Simulation summary

compound  symmetry  method  result
Al₅CaCsGe₃  P4mm  PBE  theoretical density 3.58 g/cm^3; energy above the convex hull of competing phases 27 meV per atom; cohesive energy 3.32 eV atom⁻¹; D(EF) 0.24 per eV per atom
Ba3NiCu2  P63/mmc  r2SCAN  theoretical density 5.62 g/cm^3; cohesive energy 3.05 eV atom⁻¹; D(EF) 0.622 per eV per atom
Pd₇Sb  Fm3̄m  r2SCAN  theoretical density 11.59 g/cm^3; energy above the convex hull of competing phases 11 meV per atom; cohesive energy 4.14 eV atom⁻¹; D(EF) 1.22 per eV per atom
Mg₂NH  Pmmn  r2SCAN  theoretical density 2.38 g/cm^3; energy above the convex hull of competing phases 49 meV per atom